Computed values

Mg4Au2In in R-3m, (10-11) surface, 4.0 Å film by MACE-MPA-0 (machine-learned potential) → surface energy σ 0.70 J/m^2
ordered HfSe1.5Te0.5 in No. 12, neutral O interstitial defect (O(i)), 24-atom supercell, referenced to the pure elements by r²SCAN (remark: doubtful: it includes the strain energy of another functional's geometry) → E_f -1.56 eV
TiNiSi-type SnPdLa (001) surface, 7.9 Å thick layer by optB88-vdW → vacuum work function 2.69 eV
Zn2CdSeTe2 (100) surface in No. 119, 6.4 Å thick layer by r2SCAN+D4 → surface energy σ 0.41 J/m^2
CsHF in No. 12, neutral F monovacancy (VF), 24 atoms/cell by PBE0 → computed widest DOS gap near the Fermi level EF 5.840 eV, computed highest occupied to lowest unoccupied eigenvalue gap 1.308 eV, total spin moment ms of the cell 1 μ_B, highest spin moment of any atom 0.025 μ_B
BiY2SbO6 in No. 146 by r²SCAN (remark: doubtful) → average distance from each atom to its closest neighbor 2.089 Å, lattice constant c 15.68 Å, mean interatomic distance between bismuth and its 6 nearest neighbouring atoms 2.608 Å, mean interatomic distance between antimony and its 6 nearest neighbouring atoms 2.564 Å
ordered Mg0.125Cd0.875Se0.5Te0.5 in No. 156, neutral Se on the Te site (SeTe) (site 1 of 4), 48 atoms/cell by r2SCAN0 → computed widest DOS gap near the Fermi level EF 2.067 eV, computed highest occupied to lowest unoccupied eigenvalue gap 2.067 eV
IrZrSi in No. 62 by SevenNet-0 (machine-learned potential) → Hill shear modulus 46.80 GPa, aggregate Young's modulus Y (VRH) 129.4 GPa, Poisson's ratio (Voigt–Reuss–Hill average) 0.382, vL (polycrystal) 4.819 km s⁻¹, polycrystalline transverse sound velocity 2.103 km s⁻¹, Debye temperature ΘD from the average sound velocity 278.9 K
NbNaK2Se4 (100) surface in No. 121, 12.0 Å thick layer by r²SCAN → EA 3.93 eV
CuSrGe (11-20) surface in No. 194, 4.1 Å thick layer by r²SCAN → average distance from each atom to its closest neighbor 2.574 Å, slab thickness d between the centres of the outermost atoms 2.044 Å, minimum distance between any two atoms 2.264 Å
Al2CuNi2 in No. 160, neutral Ni on the Cu site (NiCu), 35-atom supercell, referenced to the pure elements by r²SCAN → E_f -0.19 eV
Ag3RhSc2Mg2 in No. 139 by GGA-PBEsol → volume per atom 17.7 Å³/atom
HgAg2GeTeS3 in No. 1 by GGA-PBEsol → ΔE_mix vs. I-4 Ag2HgGeTe4 and I-4 Ag2HgGeS4 16.18 meV atom⁻¹
Ag3SbF12 in P-1, neutral F interstitial, 32-atom cell by r²SCAN → greatest distance moved by any host atom 1.080 Å
SnPbSe2 (11-20) surface in No. 166, 4.3 Å thick layer by optB88-vdW → ionization potential (IP) 4.80 eV
CrRb3O8 in No. 121 by HSE → computed widest DOS gap near the Fermi level EF 4.000 eV, computed highest occupied to lowest unoccupied eigenvalue gap 4.000 eV, highest spin moment of any atom 1.233 μ_B